- In2Si2Te3S3 in Cm: r2SCAN+D3(BJ) ρ 4.772 g/cc, mean nearest-neighbor separation 2.357 angstrom, a-axis length 6.676 angstrom, b 11.47 angstrom, unit cell dimension c 6.955 angstrom, β angle of the conventional unit cell 91.78 °
- HfZrRh4 in F-43m: HSE DOS within ~0.2 eV of E_F 0.816 states/eV per atom
- Cd4S2SeTe in Cm: optB88-vdW mean atomic volume 30 A^3/atom
- In2B5N4As3 in Cm: MACE-MPA-0 (machine-learned potential) (remark: without LO-TO splitting) highest-frequency Γ mode without LO–TO splitting 1105 cm⁻¹
- Sn2Si3C4Ge in P3m1, +1% strain applied along the [11-20] axis: PET-MAD-S 1.6 (machine-learned potential) lowest zone-centre optic mode frequency (negative when imaginary) 76.59 cm⁻¹
- Ga2NAs in P3m1, +1% (0001) biaxial strain: SCAN DOS within ~0.2 eV of E_F 0.113 states/eV per atom, ΔE vs. the undeformed cell 2.001 meV atom⁻¹, half-trace of the in-plane stress tensor (compression negative) 1.493 GPa
- MoRu2 in P-6m2: HSE theoretical band gap E_g 0.0 eV
- KLiMg2Bi2 in P4mm: DFT-LDA electron effective mass m* 0.06 m_e
- Y6Pd2LiZn3 in I4mm, using the Y6Pd2LiAg3 cell parameters: r²SCAN (remark: without LO-TO splitting) highest-frequency Γ mode without LO–TO splitting 333 cm⁻¹
- TaRu3Al2 in Cmmm: GGA-PBEsol polycrystalline longitudinal sound velocity 6.154 km/s, polycrystalline transverse sound velocity 3.374 km/s, Debye temperature from elastic constants 464.9 K
- CrNi5 in P4/mmm: GGA-PBEsol E_form 0.0 eV atom⁻¹
- Sc2CoAl8 in P4/mmm: SCAN E_form -0.5 eV atom⁻¹
- Y4Sn3Ge in Cm: r²SCAN ρ 6.172 g/cc, mean nearest-neighbor separation 2.988 angstrom, a-axis length 8.921 angstrom, b 8.405 angstrom, unit cell dimension c 6.059 angstrom, β angle of the conventional unit cell 111.7 °
- NaLiCdI4 in P2/m: HSE06+BSE (remark: doubtful: the k-points may have missed a band edge, or a crossing of bands) exciton binding energy (lowest direct state) 0.589 eV
- TaNi2 in P6/mmm, using the MoNi2 cell parameters: HISS theoretical band gap E_g 0.0 eV
- MgBeGe2P4 in I-4, using the MgBeSi2P4 cell parameters: GGA-PBEsol (remark: without LO-TO splitting) highest-frequency Γ mode without LO–TO splitting 574 cm⁻¹